With rev-vdW-DF2, we obtain for cyclo[C(CH2)CCCHCH] adsorbed on Sc/Si-terminated ScSi(010) (axes c < a < b) a d(C_ads–Sc_surf), shortest of 2.32 Å, a d(C_ads–Si_surf), shortest of 1.94 Å and a r_max(C–C), adsorbate-internal bonds of 1.47 Å.